Computed values

tetragonal CuAl2 (I4/mcm), Ga randomly substituted for Al, 9% of Al sites, equivalent to 6.2 per 100 total lattice sites, no thermal vibrations, isotropic average by LDA + Kubo-Greenwood on PBEsol geometries (remark: the extrapolation to zero broadening is over 20% unsure; may be somewhat high, as the method gives the perfect crystal a resistivity too) → residual (zero-temperature) resistivity 2.0 μΩ cm, residual electrical resistivity normalized by defect concentration 0.32 μΩ cm per % of sites
NiSi (Pnma), randomly placed F atoms on Si sites, 12.0 per 100 lattice sites, or 24% of the Si sites, atoms at rest, averaged over directions by PBEsol + Kubo-Greenwood (remark: the lattice partly rebuilt itself on relaxing; a cell changed shape, which a film might not allow; not fully relaxed) → residual (zero-temperature) resistivity 201 μΩ cm, residual electrical resistivity normalized by defect concentration 17 μΩ cm per % of sites